First-principles data

Compound, Symmetry, Method, Remark, E − E(P63cm) [meV/atom]
2H-MnBaO3, P63/mmc, LDA+U, not the ground state; doubtful: it includes the strain energy of another functional's geometry, 0.880